Calculated properties

Task: estimate the r²SCAN result for a (1 0 0) slab of cubic K4O12SrU3 in Im-3m (top layer half a plane of K4O2, then O, from the bulk band edges).
Answer: conduction band minimum below the vacuum level 1.9 eV

Task: estimate the HSE06 result for a (0 0 1) slab of triclinic AlInSeTe3Zn in P1 (top layer half a plane of In, then Te, from the bulk band edges).
Answer: conduction band minimum below the vacuum level 3.2 eV